DFT results

When the reaction La-O + HBr → La-Br + H-O of one molecule with one La-O bond in amorphous La2Si2O7 (at one 2.46 Å bond picked as typical, with the attacked La bonded to 6 O, and the leaving O to 1 Si and 2 La at angles of 120° and 132° to the bond, in the product) is calculated with r2SCAN+rVV10 (remark: a learned potential made the glass; other bonds change too; the molecule falls apart with no barrier), the distance between the attacked La and the leaving O is 4.60 Å, the distance of the molecule's bromine atom from the attacked lanthanum atom is 2.99 Å, the separation between the incoming molecule's Br and the transferred H is 3.30 Å and the distance between the leaving-group oxygen and the transferring hydrogen is 0.99 Å.